Computed values

With r²SCAN, we obtain for hexagonal Mn3Ni (P6_3/mmc) a bulk modulus B0 of 114 GPa.
With r²SCAN+rVV10, we obtain for monoclinic Bi2Te3 (C2/m) a formation enthalpy of -0.2 eV atom⁻¹. In the lab, Bi2Te3 (R-3m) shows a formation enthalpy of -78.2 kJ/mol.
With r²SCAN, we obtain for tetragonal Mn2Pd2B (P4/mmm) a formation enthalpy of -0.1 eV atom⁻¹.
Calculations on the (20-1) face of monoclinic V3SnSb2 (P2_1/m) with r²SCAN yield a work function Φ of 4.0 eV.
Calculations on VNiSi (P-62m) with r²SCAN yield a site magnetic moment (max.) of 1.45 μ_B, a volume magnetization μ0M of 0.00 T, a magnitude of the spin polarization at the Fermi level of 0.00 % and a FM stabilisation energy against the most favourable competing order of -47 meV per magnetic atom.
With r²SCAN, we obtain for InZr3N5 (Pm) a net magnetization of 0.0 Bohr magnetons per atom.
Calculations on the (100) face of tetragonal Mn6GeSi (P4/mmm) with r²SCAN yield a specific surface energy of 1.9 J/m².
With HSE06, we obtain for tetragonal GaV2O4 (I-4m2) a V/N of 10 Å³ per atom.
With PBEsol, we obtain for the (130) face of tetragonal V4AlC4 (I4/m) a work function Φ of 4.2 eV.
Calculations on monoclinic CaGdTiNbO6 (Cc) with r²SCAN yield a net magnetization of 0.5 Bohr magnetons per atom.
With PBEsol+DMFT at 600 K, we obtain for orthorhombic BeNiScO4 (Pnma) (double counting: following, bands: pbesol, kelvin: 600) a magnetic-ion contribution to the states at the poorer edge of that gap of 0.00 %.
Calculations on MgSb5 (C2/m) with r²SCAN+rVV10 yield a ρ of 5.90 g/cm^3, an energy of cohesion of 2.64 eV atom⁻¹ and a density of states at the Fermi level of 0.192 per eV per atom.
Calculations on hexagonal TiAs (P6_3/mmc) with r²SCAN yield a formation enthalpy of -1.1 eV atom⁻¹.
With r²SCAN, we obtain for FeN (P42/mnm) a site magnetic moment (max.) of 3.22 μ_B, a volume magnetization μ0M of 0.00 T and a FM stabilisation energy against the most favourable competing order of -576 meV per magnetic atom.
With r²SCAN+rVV10, we obtain for monoclinic BiNiO2F (Cc) a V/N of 13 Å³ per atom.
Calculations on Li3MgNi3OsO8 (P2) with r²SCAN+U yield a V/N of 9 Å³ per atom.
With G0W0 from HSE06 with spin-orbit coupling, we obtain for In2SbAs (P3m1) (start: HSE06) a G₀W₀ margin of the topological class of 0.28 eV, an E_inv (G0W0, negative for inverted bands) of -0.53 eV and a lasting inversion energy E_inv at the G_0W_0 level of -0.28 eV.
With r²SCAN+rVV10, we obtain for trigonal NiSc2Se5 (P-3) a ρ of 5.07 g/cm^3, a decomposition energy (negative if stable) of 88 meV per atom, an energy of cohesion of 4.63 eV atom⁻¹ and a density of states at the Fermi level of 0.19 per eV per atom.
Calculations on orthorhombic CuCr4VS8 (Pmma) with r²SCAN yield a V/N of 18 Å³ per atom.
With r²SCAN, we obtain for Cu3O4 (I41/a) a V/N of 10 Å³ per atom.
Calculations on the (001) surface of ThCo (I41/amd) (no spin) with r²SCAN yield a specific surface energy of 1.0 J/m².
Calculations on CdBeO2 (P4/nmm) with r²SCAN yield a net magnetization of 0.0 Bohr magnetons per atom.
With r²SCAN+rVV10, we obtain for Ti2VSiP5 (C2/m) a V/N of 15 Å³ per atom.
Calculations on the (114) face of tetragonal Nb2Tc (I4/mmm) with r²SCAN yield a specific surface energy of 3.0 J/m².
Calculations on monoclinic Li5Mn2CrTi2O10 (C2/m) with r²SCAN+U yield a site magnetic moment (max.) of 4.06 μ_B, a volume magnetization μ0M of 0.00 T and a FM stabilisation energy against the most favourable competing order of -49 meV per magnetic atom.
With HSE06, we obtain for monoclinic GdTa3O9 (P2_1/m) a calculated minimum direct energy gap of 5.05 eV.
With r²SCAN, we obtain for the (321) face of tetragonal MnSiO4 (I4_1md) a specific surface energy of 1.5 J/m².
With r²SCAN+rVV10, we obtain for monoclinic TeSeO (P2_1) a V/N of 22 Å³ per atom.
With r²SCAN, we obtain for MgNb2B2 (P4/mbm) a net magnetization of 0.0 Bohr magnetons per atom.
Calculations on monoclinic Ag2TaXeF11 (C2/c) with r²SCAN yield a bulk modulus B0 of 16 GPa.
Calculations on Ba2CrMn2P2O2 (P4/mmm) with HSE06 yield a calculated band gap of 1.2 eV.
With r²SCAN, we obtain for tetragonal La2PdGe2 (I4_1md) a formation enthalpy of -1.0 eV atom⁻¹.